At the PET-OMat-S (machine-learned potential) level, Vac_{Al}⁰ (site 1 of 3) in h-TiAl2 (36-site supercell, μ_Ti at the Ti-rich limit) shows a defect formation energy of 0.98 eV.